Computed values

Q: What does PBE give for Ti4Hf4CN7 (Amm2) (at 10 GPa)?
A: The DOS near E_F (about ±0.4 eV) is 0.320 states/eV per atom.